Calculations on glassy HfAlON (28.2 at.% Hf, 8.4 at.% Al, 52 at.% O and 11.4 at.% N) with r2SCAN+rVV10 (remark: a learned potential made the glass) yield a density of 8.531 g/cm^3, a Young modulus of 163 GPa, an average cation coordination of 5.79, a mean bond length of 2.065 Å and an E<sub>form</sub> of -3.23 eV per atom.